Computed values

r²SCAN run on ZrIrPtZn intermetallic (space group I4̄m2, tetragonal), (100) surface, 4.1 Å film finished: mean distance to the nearest neighbour = 2.598 Å, distance between the film's outermost nuclei = 2.496 Å, shortest distance between two atoms = 2.552 Å
r²SCAN run on PtPd₃Au₂ intermetallic (space group P4/mmm, tetragonal) finished: volume = 15.8 Å³/atom
PBEsol run on zircon-type LaVO₄, point defect Cu_V, 1 in 6 (remark: doubtful: the moment doesn't fit the electron count, so bands are partly filled on this k-mesh) finished: net spin moment of the cell = 2.667 μB, largest spin moment on one atom = 0.786 μB
HSE06 run on Pd₄AuIn₃ intermetallic (space group P4/mmm, tetragonal), point defect Au_In[0] (site 2 of 3), 32-atom cell, from the pure elements (remark: doubtful: it includes the strain energy of another functional's geometry) finished: formation energy = 0.88 eV
HSE06 run on Zr2NiAu3Al2 (space group P3m1), Ti substituting for Zr (next to 6 Al, 7 Au and 1 Ni), 12.5% Ti finished: density of states within about 0.4 eV of the Fermi level = 0.358 states/eV per atom
PBEsol run on TiRuP (space group P-62m), (10-10) surface, 21.5 Å film finished: surface energy = 2.64 J/m2
r²SCAN run on wolframite-type ScTaO₄ finished: lattice constant a = 4.807 Å, lattice constant b = 5.690 Å, lattice constant c = 5.111 Å, β of the conventional cell = 91.42 °
r²SCAN run on lanthanum platinum arsenide (LaPtAs) (space group P6̄m2, hexagonal), (112̄0) surface, 6.5 Å film finished: surface energy = 1.21 J/m2
r²SCAN run on sodium actinium lead sulfide (NaAcPb₂S₄) (space group I4/mmm, tetragonal) finished: formation energy = -1.42 eV/atom
HSE06 run on Ba2SbSnP (space group P21/m), (100) surface, 7.4 Å film finished: surface energy = 0.27 J/m2
HSE06 run on Hf₃ZnGa₃ intermetallic (space group C2/m, monoclinic), (001) surface, 12.3 Å film finished: density of states within about 0.2 eV of the Fermi level = 0.392 states/eV per atom
HSE06 run on CrCoGe (space group P63/mmc), Al substituting for Ge, 1 in 12 finished: density of states within about 0.4 eV of the Fermi level = 0.374 states/eV per atom, spin polarisation near the Fermi level = 4.52 %, net spin moment of the cell = 55.02 μB, largest spin moment on one atom = 3.519 μB